Computed values

## yttrium on the hafnium site near the interface of a-HfO2 on a-InGaZn4O7, d = 0.7 Å from interface 1 into a-HfO2, local coordination 5 × O
DFT-r2SCAN results
remark: one site in one model; a metastable level in HSE06; the same calculation in HSE06 missed its lab check
Et − Ev (0/-1), a-InGaZn4O7: 0.79 eV

## O_i point defect near the interface of a-Al2O3 on a-InGaZn4O7, on the a-Al2O3 side, 0.1 Å from interface 1, bonds: 2 O at charge +2, 2 Al and 3 Zn at charge -2
HISS results
remark: one site in one model; a metastable level in HSE06; the glass itself may hold the carrier; not converged with the cell's size; its depth differs with its charge; the same calculation in HSE06 missed its lab check
Et − Ev (+1/0), a-InGaZn4O7: 0.98 eV